formula, case, functional, result
AlSb, point defect Pdᵢ, r2SCAN+rVV10, "net atomic charge of Pd from Bader analysis, defect charge state 0 -0.89 e"
ZnTe, point defect Pd_Zn, r2SCAN+rVV10, "net atomic charge of Pd from Bader analysis, defect charge state -1 -0.17 e; net atomic charge of Pd from Bader analysis, defect charge state -2 -0.35 e"
(110) facet of α-PdCl₂, "top Pd atom (originally bonded to 4 Cl) carrying 1 PEt3, cell area 1.55 nm²", r2SCAN+rVV10, Bader partial charge on the palladium atom 0.47 e; total Bader charge of the ligands 0.63 e; displacement of the Pd atom away from the surface 1.07 angstrom; bond length from the Pd atom to its nearest bonded surface atom 2.34 angstrom; number of bonds anchoring the palladium atom to the surface that remain 3
MgAl₂O₄ spinel, point defect Pdᵢ, r2SCAN, "net atomic charge of Pd from Bader analysis, defect charge state +3 1.21 e; net atomic charge of Pd from Bader analysis, defect charge state +2 0.90 e; net atomic charge of Pd from Bader analysis, defect charge state +1 0.40 e; net atomic charge of Pd from Bader analysis, defect charge state 0 -0.26 e; net atomic charge of Pd from Bader analysis, defect charge state -2 -1.45 e"